According to HISS, the N_B defect in BN (space group F-43m) (spin magnetic moments of 0 and 1 μB in charge states 0 and -1, respectively) (remark: a lower electronic state was found; from an extrapolated curve; such barriers missed their lab check, and real ones can be far lower) has a Marcus capture barrier (electron capture at charge 0) of 0.18 eV and a Marcus capture barrier (hole capture at charge -1) of 0.76 eV.

According to r2SCAN, an Ge atom inserted into amorphous Si4O5N2 (total charge 0, sample mean over the set of cells) (remark: a learned potential made the glass) has a Bader charge of Ge (at the start of migration) of 0.74 e, a net spin moment (at the start of migration) of 0.0 μB, a distance from Ge to its nearest atom (at the start of migration) of 1.88 Å and a strain energy of the glass (at the start of migration) of 3.16 eV.

At the HSE06 on r2SCAN geometries level, an O atom (bonded to 2 In and 2 Ga; to 2 In and 1 Ga without the defect; 2.57 Å from the defect) at an O vacancy holding two H (charge 0; as two H on metals; the missing O was bonded to 1 In, 1 Ga and 1 Zn; nearest metals Ga at 1.7 Å, Zn at 2.0 Å, In at 2.6 Å, Zn at 3.0 Å and In at 3.6 Å) in amorphous InGaZnO4 of low density (5.24 g/cm³) (remark: such values missed their lab check; a learned potential made the glass; includes a lasting rearrangement of the glass) shows a quadrupole coupling C_Q of ¹⁷O of 4.11 MHz.

At the ωB97X-D3(BJ) level, the transition state of the gas-phase protolysis Rh(EtCp)(CO)2 + PH3 → Rh(PH2)(CO)2 + EtCpH (singlet path; EtCpH: 1-ethylcyclopentadiene) shows a magnitude of the imaginary frequency of 1183 cm-1, a C-P distance (additional bond between the two reactants) of 2.85 Å, a C-P Mayer bond order (additional bond between the two reactants) of 0.12 and a total Hirshfeld charge on the first reactant's atoms of -0.04 e.

According to HSE06, vacant Ga site near the interface of pseudomorphic Al0.5Ga0.5N on GaN(0001) (in GaN, 6.2 Å from interface 1 (GaN (0001), Ga face, against Al0.5Ga0.5N), 4 N neighbours) (remark: one site in one model; the defect moves or rebonds away from this site; this method missed its lab check) has an isotropic N-14 hyperfine coupling of the atom with the most spin (charge state +4) of 62.2 MHz.

According to HSE06 at r2SCAN's lattice, the (Fe_Ga–B_Ga) defect complex in wurtzite GaN (space group P63mc) (defect charge 0, C1 point symmetry) has a mean distance from B to 4 N neighbours (for the defect's B) of 1.663 Å.

According to PBEsol ΔSCF on r2SCAN+rVV10 geometries, an Al atom (bonded to 2 C and Cl, and to O of the surface) of intact adsorbed AlMe2Cl on bare α-quartz SiO2(0001), closed by siloxane bridges (adsorbed at a surface density of 0.70 × 10¹⁴ per cm²) (remark: its lab check passed, but had no case like this; its calibration, in a metal, may not carry over) has a core-level Al 2p3/2 binding energy (from the vacuum level of the adsorbate-free surface, calibrated to one measured line) of 78.89 eV.

At the rev-vdW-DF2 level, SiHCl2* on TaSi2(10-12) (Si-terminated) with 7.9 Br per nm² pre-adsorbed (simulation cell of 1.53 nm² in the surface plane) (remark: the surface itself rearranges; the layer rearranges into a higher form than its reference, and a lower one may exist; the layer has a lower arrangement that the search missed; may include a further rebuilding of the surface) shows a shortest bond from adsorbate Si to surface Si of 2.42 Å, a longest Cl-Si bond length within the adsorbate of 2.08 Å and a Si-H bond length within the adsorbate of 1.48 Å.

At the level of a mean-field microkinetic model on optB88-vdW//rev-vdW-DF2 (worse than guessing on published processes), thermal atomic layer deposition of iridium on Ir(100) from iridium acetylacetonate (Ir(acac)3) and HCOOH (doses: 10 Pa for 2 s then 100 Pa for 10 s, with 5 s purges, acac: acetylacetonate) (remark: this model missed its lab check; the model has no sink for the precursor's carbon, so any that stays limits growth; saturation is unsure, as dense layers rebuild the surface; no growth of Ir, with solid C favoured; that may be false, as this functional puts deposition too far uphill) shows a net Ir growth per cycle (100 °C) of 0.00 atoms/nm² and a net Ir growth per cycle (200 °C) of 0.00 atoms/nm².

According to r2SCAN, substitutional N at the O site in a-InGaZnO with In:Ga:Zn = 1:2:1 (O site originally coordinated by two Ga at 1.82 and 1.87 Å and one In at 2.08 Å) (remark: a learned potential made the glass; not checked against measurements, and a related check on crystals missed; one site in one model; includes a lasting rearrangement of the glass) has a transition level above valence band (+1/-1) of 0.82 eV.

At the r2SCAN level, Ag→Al substitution (Ag in place of Al) at the Σ3 (111)[1-10] symmetric tilt GB in CsCl-structure RuAl (lowest-energy site, one solute atom per 0.62 nm²) shows a shortest Ag-Ru distance from the solute of 2.72 Å, a shortest Ag-Al distance from the solute of 3.12 Å, a Bader charge of the Ag solute of -0.11 e, a Hirshfeld magnetic moment of the Ag solute of 0.00 μB and a Voronoi volume of the Ag solute of 16.4 Å³.

At the optB88-vdW//rev-vdW-DF2 level, the reaction Hf(NH2)CpCl* → HfCpCl* + NH2* on Hf/N-terminated HfN(100) (remark: this method puts whole depositions too far uphill) shows a reaction energy (each species adsorbed separately) of 0.55 eV.

According to r2SCAN, substitutional Zn on the Ti site at the maximum of the generalized stacking fault energy (GSFE) curve for 1/3[-12-10] slip on the (10-10) plane in Ti (space group P63/mmc) (remark: this method probably overstates the magnetism) has a distance from Zn to its nearest atom (on the site nearest the fault plane) of 2.709 Å and a distance from Zn to its nearest atom (far from the fault) of 2.833 Å.

At the HSE06 level, aluminum adatom on a single layer of GaTe in vacuum, with no substrate (remark: the same atoms are lower as another defect; such sites, shapes and spins missed their lab check) shows a height of the Al atom above the sheet's outer atomic plane (charge 0) of 2.02 Å, a Bader charge of the Al atom (charge 0) of 0.54 e, a net spin moment (charge -1) of 0.0 μB, a distance from the Al atom to its nearest neighbour, Te (charge -1) of 3.07 Å, a height of the Al atom above the sheet's outer atomic plane (charge -1) of 2.09 Å and a Bader charge of the Al atom (charge -1) of 0.49 e.

According to rev-vdW-DF2, CH2C(a) → CH2(a) + C(a), CoSi2(110), Co/Si termination (remark: this method missed its lab check) has an activation barrier from the adsorbed reactant of 1.52 eV.

According to optB88-vdW//rev-vdW-DF2, HCHO* → CH2* + O* on θ-CuAl2(101) (Al/Cu-terminated) (remark: the same calculation in rev-vdW-DF2 missed its lab check) has an activation barrier from the adsorbed reactant of 0.53 eV and an energy of the transition state relative to the gas-phase reactant of -1.16 eV.

According to r2SCAN, Ni2Al3 (space group P-3m1) (D5₁₃, shear plane (0001), shear direction [-12-10], other five stress components held at zero) (remark: the indices depend on the axes' setting, which may be turned 180° about c from the usual one) has a volume change (at 19.2% shear strain) of 1.5 %, a volume change (at 20.1% shear strain) of 1.5 % and a volume change (at 21% shear strain) of 1.4 %.

At the DD-r2SCAN level, the (H_i–Ca_Al) defect complex in 2H-AlN (total spin moment of 0 μB in the 0 charge state and 1 μB in the -1 charge state, with a metastable structure in the -1 charge state) (remark: one charge is never the lowest (negative U); such values missed their lab check) shows a relaxation energy (charge 0, from the geometry of charge -1) of 3.73 eV.

At the r2SCAN level, F-43m InSb containing 2.3×10²⁰ cm⁻³ of Se_Sb defects (1.56% of Sb sites) (periodically arranged neutral impurities, cell dimensions from r2SCAN+rVV10 for the undoped crystal, no spin-orbit interaction) (remark: the same calculation in HSE06 missed its lab check) shows a calculated change in the band gap (undoped host with as many electrons in jellium) of -0.001 eV.

At the HSE06 on r2SCAN geometries level, a Ga atom (bonded to 4 O at 1.82 to 1.86 Å) in non-crystalline In-Ga oxide of metal composition In:Ga = 1:2 (defect-free, melt-quenched sample 6) (remark: such values missed their lab check; a learned potential made the glass) shows a quadrupole coupling C_Q of ⁷¹Ga of -10.2 MHz.

At the LC-ωPBE-D3(BJ)/SMD//B3LYP-D4 level, the aqueous cleavage of the Si-O bond of Si(CH2CH2CF3)(CH3)2-OSiH3 (a cluster model of a silylated oxide or low-k film) by F⁻ (3 further explicit waters, etchant at 1 mol/L, associative path) (remark: this method missed its lab check) shows a Gibbs energy of the reactant complex relative to the separated reactants (25 °C) of 40.9 kJ/mol, a Gibbs energy of the first transition state relative to the separated reactants (Si-F forms, 25 °C) of 97.1 kJ/mol, a Gibbs energy of the intermediate relative to the separated reactants (adduct, 25 °C) of 89.3 kJ/mol, a Gibbs energy of the second transition state relative to the separated reactants (Si-O breaks, 25 °C) of 94.1 kJ/mol and a Gibbs energy of the product complex relative to the separated reactants (25 °C) of 66.7 kJ/mol.

According to PBEsol, a 5-atom Sn cluster on β-Si3N4(10-10) with 4.5 NH2 and 4.5 NH per nm² (adsorption only, no surface reaction) (remark: the same calculation in r2SCAN+rVV10 missed its lab check) has an energy of the heaped or upright form less the flat-lying form of -1.26 eV.

According to ωB97X-D3(BJ), the reactant complex of the gas-phase ligand exchange WOF4 + SiH3N(CH3)2 → WO(N(CH3)2)F3 + SiH3F (spin multiplicity 1) has an entropy at 298 K and 1 bar relative to the separated reactants of -189.8 J/(mol K) and a total Hirshfeld charge on the first reactant's atoms of -0.15 e.

At the HISS level, the Tc_Zr defect in monoclinic ZrO2 (space group P21/c) (spin magnetic moments of 1 and 2 μB in charge states +2 and +1, respectively) (remark: such values missed their lab check) shows a relaxation energy (charge +2, from the geometry of charge +1) of 1.05 eV, a Huang Rhys factor (charge +2, from the geometry of charge +1) of 23, an effective phonon energy (charge +2, along the +2/+1 configuration coordinate) of 39 meV, a relaxation energy (charge +1, from the geometry of charge +2) of 1.14 eV, a Huang Rhys factor (charge +1, from the geometry of charge +2) of 26 and an effective phonon energy (charge +1, along the +2/+1 configuration coordinate) of 38 meV.